RPBE//rev-vdW-DF2 run on Ti(NH2)I3* → Ti(HI)(NH)I2* on N/Ti-terminated TiN(100) finished: activation barrier relative to the adsorbed reactant = 2.44 eV
optB88-vdW//rev-vdW-DF2 run on Mo(CO)5(a) → Mo(CO)4(a) + CO(a) on the molybdenum (110) surface (remark: the same calculation in rev-vdW-DF2 missed its lab check; the barrier may be too low, as DFT didn't follow the whole path) finished: activation barrier relative to the adsorbed reactant = 0.21 eV
optB88-vdW//rev-vdW-DF2 run on the reaction Al(C2H5)(EtCp)* → Al(EtCp)* + C2H5* on Al/Ni-terminated NiAl(110) (remark: the same calculation in rev-vdW-DF2 missed its lab check) finished: activation barrier relative to the adsorbed reactant = 0.27 eV
r²SCAN+rVV10//rev-vdW-DF2 run on reaction Al(EtCp)I2* → Al(EtCp)I* + I* on Al/Co-terminated CoAl(110) (remark: the same calculation in rev-vdW-DF2 missed its lab check; a bond is so stretched that an adsorbate may be little more than its pieces; the barrier may be far too high, as the path may not begin at the reactant's lowest pose; the slab's lower magnetic state isn't used) finished: activation barrier relative to the adsorbed reactant = 0.74 eV
optB88-vdW//rev-vdW-DF2 run on cyclo[C(C(CH3)2)CHCHC(CH3)CHCH]_ad → cyclo[C(C(CH2)(CH3))CHCHC(CH3)CHCH]_ad + H_ad on the (10-11) surface of Ru (remark: the same calculation in rev-vdW-DF2 missed its lab check) finished: activation barrier relative to the adsorbed reactant = 0.37 eV
RPBE//rev-vdW-DF2 run on SiH3CH3(a) → CH3(a) + SiH3(a) at the Si-terminated NbSi2(10-12) surface finished: activation barrier relative to the adsorbed reactant = 1.31 eV, E_TS − E(gas-phase reactant) = 1.21 eV
r²SCAN+rVV10//rev-vdW-DF2 run on the reaction CF3CO* → CF3* + CO* on Rh(111) precovered with 6.0 O per nm², 1.01 nm² cell (remark: the same calculation in rev-vdW-DF2 missed its lab check on clean surfaces' barriers; the layer rearranges into a higher form than its reference, and a lower one may exist; the slab's lower magnetic state isn't used) finished: activation barrier relative to the adsorbed reactant = 1.76 eV, E_a of the reverse step, with the products adsorbed apart as the reference = 2.74 eV, transition-state energy relative to that on the clean surface, both referenced to the gas phase = 0.70 eV
r²SCAN+rVV10//rev-vdW-DF2 run on the reaction SiCl3OCH(CH3)2* → SiCl2OCH(CH3)2* + Cl* on Si/Ti-terminated C54-TiSi2(131) (axes a < b < c) (remark: the same calculation in rev-vdW-DF2 missed its lab check) finished: activation barrier relative to the adsorbed reactant = 0.21 eV, E_TS − E(gas-phase reactant) = -1.06 eV
RPBE//rev-vdW-DF2 run on Al(N(CH3)2)2* dissociation to Al(N(CH3)2)* + N(CH3)2* on the mixed Al/Ir termination of IrAl(110) finished: activation barrier relative to the adsorbed reactant = 0.82 eV
rev-vdW-DF2 run on BHOH(a) → BH(a) + OH(a) on the tungsten (110) surface (remark: this method missed its lab check) finished: activation barrier relative to the adsorbed reactant = 0.96 eV
r²SCAN+rVV10//rev-vdW-DF2 run on surface reaction SiH4(a) → SiH3(a) + H(a) on the Si termination of hexagonal MoSi2(10-11) (remark: the same calculation in rev-vdW-DF2 missed its lab check; the saddle is mainly another motion than the bond's breaking) finished: activation barrier relative to the adsorbed reactant = 0.27 eV, E_TS − E(gas-phase reactant) = 0.04 eV
RPBE//rev-vdW-DF2 run on cyclo[CH2CH2CH2CH2CH](a) → cyclo[CH2CH2CH2CHCH](a) + H(a) step on a NiSi2(111) slab with Si termination finished: activation barrier relative to the adsorbed reactant = 1.52 eV
RPBE//rev-vdW-DF2 run on SiH2N(CH3)2* ⟶ SiHN(CH3)2* + H* at the Ni-terminated (100) facet of δ-phase Ni2Si (lattice constants b < a < c) finished: activation barrier relative to the adsorbed reactant = 0.21 eV
r²SCAN+rVV10//rev-vdW-DF2 run on Rh(CH2CHCH2)(CO)2* → Rh(CH2CHCH2)(CO)* + CO* on Al/Rh-terminated RhAl(110) (remark: the same calculation in rev-vdW-DF2 missed its lab check) finished: activation barrier relative to the adsorbed reactant = 0.27 eV, E_TS − E(gas-phase reactant) = -3.05 eV
rev-vdW-DF2 run on elementary step SiCl3I* → SiCl2I* + Cl* on the Ru/Si-terminated (110) surface of RuSi in the CsCl structure type (remark: this method missed its lab check; only an estimate, as no saddle converged) finished: activation barrier relative to the adsorbed reactant = 0.13 eV, E_TS − E(gas-phase reactant) = -0.61 eV
rev-vdW-DF2 run on *CH3C(O)CHC(O)CHO → *CH3C(O)CHC(O)CO + *H over Cu(111) (remark: this method missed its lab check) finished: activation barrier relative to the adsorbed reactant = 0.88 eV
optB88-vdW//rev-vdW-DF2 run on Ta(NH2)Br3* → TaBr3* + NH2* on the N-terminated ε-TaN(10-11) surface (remark: the same calculation in rev-vdW-DF2 missed its lab check; an earlier saddle may be higher; further bonds break past the saddle) finished: activation barrier relative to the adsorbed reactant = 0.70 eV
r²SCAN+rVV10//rev-vdW-DF2 run on Ti(CH3)2* decomposition to Ti(CH3)* and CH3* over the Si-terminated (210) facet of TiSi (lattice parameters ordered b < c < a) (remark: the same calculation in rev-vdW-DF2 missed its lab check) finished: activation barrier relative to the adsorbed reactant = 1.18 eV
RPBE//rev-vdW-DF2 run on reaction Ir(acac)(CO)2* → Ir(acac)(CO)* + CO* on Ir(111) precovered with 7.4 Si per nm², 1.61 nm² cell, acac: acetylacetonate (remark: only an estimate, as no saddle converged) finished: activation barrier relative to the adsorbed reactant = 0.56 eV, E_TS − E(gas-phase reactant) = 0.16 eV, transition-state energy relative to that on the clean surface, both referenced to the gas phase = 0.33 eV
r²SCAN+rVV10//rev-vdW-DF2 run on surface reaction CH3C_ads → CH3_ads + C_ads at the Si-terminated (110) surface of Mo3Si (remark: the same calculation in rev-vdW-DF2 missed its lab check) finished: activation barrier relative to the adsorbed reactant = 1.89 eV